Computed values

According to LDA, VAu3 (I4/mmm, tetragonal) (remark: not the ground state) has a magnetic moment per atom of 0.54 μB per atom.